Simulation summary

A 2D form of MoCoS₂Se₂ (-1.5% uniaxial strain in its plane, at right angles to a shortest lattice vector) was studied in PBE, where its transverse strain in the plane equals 0.775 %.
Within PBEsol, a 2D form of ordered W₀.₅Mo₀.₅S₂ (-2% uniaxial strain along a shortest lattice vector) is found to have a transverse strain in the plane of 0.428 %.
Within PBEsol, a sheet of Sn3GeS8 (+1% uniaxial strain along a shortest lattice vector) is found to have a transverse strain in the plane of -0.249 %.
Within PBE, a 2D form of ordered Cd₀.₅Hg₀.₅Br₂ (+3.2% uniaxial strain in its plane, at right angles to a shortest lattice vector) is found to have a transverse strain in the plane of -1.313 %.
A 2D form of SnTiSSe₃ (+2% uniaxial strain along a shortest lattice vector) was studied in r2SCAN, where its transverse strain in the plane equals -0.593 %.
A sheet of Sn2GeMgO4 (+0.8% uniaxial strain along a shortest lattice vector) was studied in PBEsol, where its transverse strain in the plane equals -0.759 %.
A sheet of NbSnS4 (+1.5% uniaxial strain in its plane, at right angles to a shortest lattice vector) was studied in PBEsol, where its transverse strain in the plane equals -0.314 %.
Within r2SCAN, a 2D form of ordered Hf₀.₅Ti₀.₅STe₀.₂₅Se₀.₇₅ (+0.75% uniaxial strain along a shortest lattice vector) is found to have a transverse strain in the plane of -0.167 %.
Within PBE, a 2D form of ordered Hf₀.₅Zr₀.₅S₂ (+3.6% uniaxial strain along a shortest lattice vector) is found to have a transverse strain in the plane of -0.695 %.
Within rev-vdW-DF2, a 2D form of ordered Sn₀.₅Ge₀.₅Se₀.₅Te₀.₅ (+2% uniaxial strain along a shortest lattice vector) is found to have a transverse strain in the plane of -1.568 %.
A sheet of Hf3Zr2S10 (+0.5% uniaxial strain along a shortest lattice vector) was studied in r2SCAN, where its transverse strain in the plane equals -0.093 %.
Within PBEsol, a 2D form of GaIn₂Se₃ (-0.5% uniaxial strain along a shortest lattice vector) is found to have a transverse strain in the plane of 0.139 %.
A sheet of TiPt2S2Se4 (-1% uniaxial strain along a shortest lattice vector) was studied in r2SCAN, where its transverse strain in the plane equals 0.249 %.
Within PBEsol, a 2D form of Sn₃PbO₄ (+2.4% uniaxial strain along a shortest lattice vector) is found to have a transverse strain in the plane of -1.884 %.
Within PBEsol, a 2D form of ordered Ta₀.₅Nb₀.₅SeSI₂ (+3% uniaxial strain in its plane, at right angles to a shortest lattice vector) is found to have a transverse strain in the plane of -0.540 %.
Within PBEsol, a 2D form of P (-0.8% uniaxial strain along a shortest lattice vector) is found to have a transverse strain in the plane of 0.785 %.
A sheet of In8Te2Se5S (-3% uniaxial strain in its plane, at right angles to a shortest lattice vector) was studied in PBEsol, where its transverse strain in the plane equals 0.948 %.
Within PBEsol, a sheet of HfNbSe4 (-0.5% uniaxial strain in its plane, at right angles to a shortest lattice vector) is found to have a transverse strain in the plane of 0.085 %.
Within PBEsol, a sheet of WTe2 (+2% uniaxial strain in its plane, at right angles to a shortest lattice vector) is found to have a transverse strain in the plane of -0.910 %.
A 2D form of As₂Se₃ (-2.4% uniaxial strain along a shortest lattice vector) was studied in LDA, where its transverse strain in the plane equals 1.133 %.
Within PBE, a 2D form of PtZrS₄ (+0.8% uniaxial strain along a shortest lattice vector) is found to have a transverse strain in the plane of -0.161 %.